compound & system & method & remark & N 1s BE (vs. E_vac of the adsorbate-free surface, one-point calibration to experiment) [eV] & N 1s CLS relative to the substrate component [eV] & initial-state contribution to the N 1s core-level shift relative to the substrate peak [eV] & final-state (screening) contribution to the N 1s binding energy shift from the substrate line [eV] \\
\hline
Si3N4(0001) (β phase, NH2: 6.0 nm⁻², NH: 6.0 nm⁻²) & surface N atom (bonded to H and Si, and to Ti of the adsorbate; accepting an H bond from N, donating an H bond to N; level with the adsorbate-free surface's top heavy atom) beside the adsorbed product of the step N-Ti(NMe2)3* + NH3 → N-Ti(NH2)(NMe2)2* + HNMe2 (earlier: Ti(NMe2)4 binds at N-H and loses NMe2 as HNMe2), coverage 0.67 per nm² & r²SCAN ΔSCF on r²SCAN+rVV10 geometries & its lab check passed, but had no case like this; the product may have lower forms & 400.45 & 0.03 & 0.11 & -0.08 \\